With DFT-PBEsol, we obtain for cubic TlNa in Fd-3m, #227 (+3% (110) biaxial strain, out-of-plane dimension fixed) a density of states N(E) averaged over approximately EF ± 0.2 eV of 0.470 states/eV per atom and a ⟨vF⟩ of 6.261 10⁵ m/s.
Calculations on hexagonal Ga₃In₂Sc₃ in P-6m2, #187 ([0001] axis strained by +2%, remaining dimensions unchanged) with DFT (LDA) yield a calculated VBM–CBM gap of 0.0 eV.
Calculations on cubic Rb2SiF6 in Fm-3m (+1% uniaxial strain along [001], other dimensions held) with DFT-PBE yield a lowest Γ-point phonon frequency excluding acoustic modes (imaginary reported as negative) of 46.75 cm⁻¹, an average ε∞ of 1.869, a directionally averaged long-wavelength refractive index of 1.367 and a birefringence (ne − no) of 0.000. Experiment gives unstrained Rb2SiF6 (Fm-3m) a refractive index of 1.3534 (at 589 nm).
With DFT-PBEsol, we obtain for monoclinic TaSi₅C₃Ge₃ in Pm, #6 a ρ_calc of 5.479 g/cm^3, an average nearest-neighbour interatomic distance of 2.048 angstrom, an a of 7.143 angstrom, a b-axis length of 3.018 angstrom, a c of 8.222 angstrom and an angle between the a and c axes of the conventional cell of 100.3 degrees.
Calculations on trigonal ordered WS₀.₅Te₁.₅ in P3m1, #156 with optB88-vdW yield a volume per atom of 24 Å³/atom.
Calculations on Rb2SnI6 in Fm-3m (+1.2% biaxial strain in the (001) plane) with PBE+D3(BJ) (remark: doubtful: the gap is so narrow that the bands may be crossed or inverted) yield a calculated VBM–CBM gap of 0.1 eV.
With DFT-r2SCAN, we obtain for cubic TaAlBa₂O₆ in Fm-3m, #225 a lowest Γ-point phonon frequency excluding acoustic modes (imaginary reported as negative) of 140.6 cm⁻¹.
With DFT-HSE06, we obtain for a two-dimensional structure of ordered Hf₀.₅Zr₀.₅Se₂ a calculated VBM–CBM gap of 1.0 eV.
With SevenNet-l3i5 (machine-learned potential), we obtain for tetragonal ordered SrHf₀.₅Ti₀.₅O₃ in I4/m, #87 a lowest Γ-point phonon frequency excluding acoustic modes (imaginary reported as negative) of -42.55 cm⁻¹.
With DFT-r2SCAN, we obtain for tetragonal VPb₂LuO₆ in P4/mmm, #123 a volume per atom of 14 Å³/atom.
With DFT-PBEsol, we obtain for rhombohedral ordered YGa₀.₅In₀.₅N₂ in R3m, #160 (remark: doubtful) an average ε∞ of 10.24 and a directionally averaged long-wavelength refractive index of 3.200.
With DFT-PBE, we obtain for tetragonal ordered Mg₀.₄Zn₀.₆O in I-4m2, #119 (pressure: 12 GPa) a (V − V0)/V0 of -7.872 %.
With DFT-PBEsol, we obtain for a two-dimensional structure of AsP (biaxial in-plane strain ε = -0.75%) an E(ε) − E(0) of 1.187 meV/atom and an average in-plane stress σ2D (+ tensile, − compressive) of -0.634 N/m.
With PET-OMat-S (machine-learned potential), we obtain for trigonal ordered GaP₀.₅As₀.₅ in P3m1, #156 (ε_biax = -3% in the (10-10) plane) an E(ε) − E(0) of 18.98 meV/atom and a mean in-plane stress σ∥ (positive = tensile) of -4.712 GPa.
With DFT-PBE, we obtain for orthorhombic MoW₂O₉ in Cmmm, #65 (-4.5% (010) biaxial strain, out-of-plane dimension fixed) a calculated VBM–CBM gap of 0.3 eV.
Calculations on tetragonal PbCdMnFe in P4mm, #99 with DFT-PBEsol yield an a of 3.404 angstrom, a c of 6.002 angstrom, a ρ_calc of 10.28 g/cm^3, an average nearest-neighbour interatomic distance of 2.808 angstrom, a shortest Pb–neighbor distance in the first coordination shell of 2.839 angstrom and a first-shell Pb bond distance (max.) of 3.404 angstrom.
Calculations on orthorhombic VAlCu₄O₆ in F222, #22 with SevenNet-l3i5 (machine-learned potential) yield a volume per atom of 10 Å³/atom.
Calculations on BiAlO3 in C2/m with DFT-PBE yield an average Bi-site bond length (4 nearest neighbors) of 2.289 angstrom.
Calculations on orthorhombic In₂HgTe₄ in Aem2, #39 with DFT-HSE06 (remark: doubtful: it includes the strain energy of another functional's geometry) yield an energy relative to the ordered I-4 structure of 9.782 meV/atom.
Calculations on tetragonal Ga₅In₅NiLa₂ in I-4m2, #119 (ε_biax = +1.6% in the (001) plane) with SevenNet-0 (machine-learned potential) yield an E(ε) − E(0) of 2.350 meV/atom and a mean in-plane stress σ∥ (positive = tensile) of 0.988 GPa.
Calculations on a sheet of VSe2 (+0.8% biaxial strain in its plane) with SevenNet-0 (machine-learned potential) (remark: not the ground state; without LO-TO splitting) yield an ω_max(Γ) of 253 cm⁻¹.
With PET-OMat-S (machine-learned potential), we obtain for rhombohedral Ni₄Pt in R-3m, #166 (ε_biax = +1% in the (0001) plane) an E(ε) − E(0) of 3.133 meV/atom and a mean in-plane stress σ∥ (positive = tensile) of 4.089 GPa.
Calculations on 6H-SiC in P6₃mc, #186 (P63mc (form 2) before relaxation) with DFT (LDA) yield a calculated VBM–CBM gap of 2.0 eV. Experiment gives it a band gap of 3.0 eV (6H, indirect).
With DFT-PBEsol, we obtain for orthorhombic InCuSSe in Pmm2, #25 a bulk elastic modulus of 70 GPa.